Computed values

We ran harmonic transition-state theory on r2SCAN+rVV10//rev-vdW-DF2 on H2_ad → 2 H_ad on Cu(111) (remark: the same calculation in rev-vdW-DF2 missed its lab check on barriers) and found that its log10 of the rate constant of the forward reaction in s⁻¹ at 200 °C is 7.1, its log10 of the rate constant of the forward reaction in s⁻¹ at 300 °C is 7.5, its log10 of the rate constant of the forward reaction in s⁻¹ at 400 °C is 7.7, its common logarithm of the rate constant of the back reaction in s⁻¹ per site, at 300 °C and unit coverages is 5.4 and its log₁₀ of the surface reaction probability per collision from the gas phase at 300 °C is -3.6.

When the reaction Ru(C6H6)(chd) → Ru(C6H6)* + chd (Ru(C6H6)(chd) = (benzene)(1,3-cyclohexadiene)ruthenium) at a full inhibitor layer of acetic acid (bound by AcOH + NH2* → C2H3O2* + NH3; 4.3 per nm²) on amorphous Si3N4 with 4.3 NH2 and 4.3 NH per nm² (1.16 nm² cell) is calculated with HSE06-D3(BJ)//r2SCAN+rVV10 (remark: not checked against measurements; its edge-sharing tetrahedra may be unusually reactive; one patch of a glass that a learned potential made; the slab has a lower form), the reaction energy from the separated reactants to the separated products is 2.59 eV.